wurtzite GaN [P63mc], Ca on Ga's site next to S on N's site, charge +1, spin 1/2, about Cs symmetry, nucleus: Ga with 4 N at 1.92 to 1.95 Å, 1.95 Å from the atom with the most spin, mean of 2 alike by r²SCAN on HSE06 geometries (remark: the isotropic part lacks core polarization; in a test radical the isotropic part was over 25% off the all-electron value) => isotropic ⁶⁹Ga hyperfine coupling a -90.7 MHz, axial ⁶⁹Ga hyperfine coupling b (A∥ = a + 2b) 1.90 MHz
β-Ga$_{2}$O$_{3}$, Zn-H pair ($\mathrm{Zn_{Ga}}$–$\mathrm{H_{i}}$), charge +1, spin 1/2, on the Ga site with 4 O at a mean 1.84 Å, about C1 symmetry, nucleus: Ga with 4 O at 1.81 to 1.91 Å, 1.91 Å from the atom with the most spin by PBEsol on HSE06 geometries (remark: the isotropic part lacks core polarization) => isotropic ⁶⁹Ga hyperfine coupling a -53.9 MHz, axial ⁶⁹Ga hyperfine coupling b (A∥ = a + 2b) -1.22 MHz